Calculated properties

Crystal, Space group, Functional, Result
Fe2IrI8, Cm, r2SCAN+U+rVV10, magnetization M 0.0 μB per atom
C6H15N3O7, C2/c, r2SCAN+rVV10, splitting of the top two valence bands 0.00 eV
C12H28B10Si2, C2/m, r2SCAN+rVV10, mean Bader charge on silicon atoms 2.96 e; mean Bader charge on boron atoms 0.93 e; mean Bader charge on carbon atoms -0.82 e; mean Bader charge on hydrogen atoms -0.19 e
Bi2CuIrO6, P21/c, DFT (r2SCAN), Cu–O nearest-neighbor distance 1.97 Å; Ir–O nearest-neighbor distance 1.97 Å; Bi–O nearest-neighbor distance 2.30 Å
CsAcPo2, R-3m, hybrid DFT (HSE06), computed lowest direct bandgap 2.58 eV; computed band gap with SOC 1.40 eV; computed smallest direct gap including spin–orbit coupling (SOC) 1.75 eV
Ta2NbW, Fm-3m, DFT (r2SCAN), g(E_F) 1.02 per eV per atom
Nb2WSe2S4, Cm, r2SCAN+rVV10, ΔH_f -1.0 eV/atom
KAlGe2O6, C2/c, DFT (r2SCAN), electron effective mass m* 0.45 m_e
Sr5PbO6, C2/m, DFT (r2SCAN), energy above the convex hull 18 meV atom⁻¹; cohesive energy per atom 5.07 eV/atom; density ρ 5.95 g/cc; ΔE_f with SOC -2.647 eV/atom
ThAsTe, P4/nmm, r2SCAN+rVV10, 6d-projected local density of states at the Fermi level per eV per thorium atom 0.16; 5f-projected local density of states at the Fermi level per eV per thorium atom 0.15; 4s-projected local density of states at the Fermi level per eV per arsenic atom 0.017; 4p-projected local density of states at the Fermi level per eV per arsenic atom 0.24; 5s-projected local density of states at the Fermi level per eV per tellurium atom 0.002; 5p-projected local density of states at the Fermi level per eV per tellurium atom 0.039
La3Rh8In, R3m, DFT (r2SCAN), closest Rh–Rh contact distance 2.64 Å; La–Rh nearest-neighbor distance 3.06 Å; Rh–In nearest-neighbor distance 3.08 Å
Cs2RbAsCl6, Fm-3m, r2SCAN+rVV10, splitting of the top two valence bands 1.07 eV